Calculated properties

compound  symmetry  case  method  remark  result
Al2 Pd3 Zn2 (0001)  R-3m  d_slab = 13.6 Å  r²SCAN-L  doubtful: it includes the strain energy of another functional's geometry  surface energy 1.14 J/m2
Fe2 Mn1 Ni3 (101)  P4/mmm  d_slab = 4.8 Å  DFT-PBEsol  -  net moment 1.86 μB/atom